Calculated properties

## CuBi$_3$O$_6$ [P2/m]
DSH results
calculated band gap: 2.2 eV

## Rb$_3$Sc$_3$TeSe$_5$ [Cm]
DD-r²SCANH results
calculated band gap: 2.6 eV

## In$_6$PBi$_4$Sb [P3m1]
r²SCAN results
calculated band gap: 0.0 eV

## SiS2 [P42/nmc], on the lattice of GeS2
HSE06+D3(BJ) results
calculated band gap: 2.6 eV